substrate-free HfO2 film 5 cation layers thick, cut parallel to the (111) plane of the monoclinic P21/c crystal, with 4 × (O replaced by 2 F) on each face per 49 Å² cell
functional: r²SCAN+rVV10
remark: not checked against measurements
mean bond length of F bound to 3 cations (inside the film): 2.26 Å
mean Bader charge of F bound to 3 cations (inside the film): -0.79 e

substrate-free ZrO2 film with a thickness of 8 cation layers, cut parallel to the (011) plane of the polar Pca21 crystal, polar axis c, with 3 × (O replaced by 2 F) on each face per 38 Å² cell
functional: r²SCAN+rVV10
remark: not checked against measurements
mean bond length of F bound to 3 cations (inside the film): 2.26 Å
mean Bader charge of F bound to 3 cations (inside the film): -0.81 e